DFT results

formula	symmetry	case	functional	calculated bandgap [eV]
MnGe4S5	I4	on the lattice of MnGe4Se5	PBEsol	0.64